First-principles data

monoclinic PbGe₃Se₄ (No. 6), (001) plane strained biaxially by +3% by B3LYP -> computed bandgap 1.99 eV